Computed values

PBEsol gives the point defect As(Mn) in MnGa4 (space group R-3m, No. 166) (1 out of 6) an electronic DOS in a window of about ±0.4 eV centered on the Fermi energy of 0.403 states/eV per atom, a total magnetic moment per cell of 0.000 μB and a maximum atom-resolved spin moment of 0.000 μB.

WC predicts that the point defect Bi(Ru) in marcasite-type RuN2 (1 out of 8) has an electronic DOS in a window of about ±0.4 eV centered on the Fermi energy of 0.428 states/eV per atom.

PBEsol gives Mn2V3O8 (space group C2/m, No. 12) (remark: doubtful: the average over energy may be far from the value at the Fermi level itself, and can even change the other way) an electronic DOS in a window of about ±0.4 eV centered on the Fermi energy of 0.532 states/eV per atom.

r2SCAN+rVV10+SOC gives Ti2NbCo6Al3 (space group Pmm2) an electronic DOS in a window of about ±0.4 eV centered on the Fermi energy of 0.695 states/eV per atom.

r2SCAN+D3(BJ) predicts that the point defect Zr(Hf) (site 2 of 4) in ordered HfS0.75SeTe0.25 (space group P3m1, No. 156) (1 out of 12) has an electronic DOS in a window of about ±0.4 eV centered on the Fermi energy of 0.186 states/eV per atom.

LDA predicts that the point defect In(Si) in Zr3GeSi (space group C2/m, No. 12) (1 out of 6) has an electronic DOS in a window of about ±0.4 eV centered on the Fermi energy of 0.742 states/eV per atom.

rev-vdW-DF2 predicts that the point defect As(Al) in V3Al (space group Pm-3n, No. 223) (dopant: As, 25%) has an electronic DOS in a window of about ±0.4 eV centered on the Fermi energy of 1.362 states/eV per atom, a total magnetic moment per cell of 0.001 μB and a maximum atom-resolved spin moment of 0.000 μB.

rev-vdW-DF2 predicts that Sc3Zn4Si2 (space group P31m, No. 157) has an electronic DOS in a window of about ±0.4 eV centered on the Fermi energy of 0.384 states/eV per atom.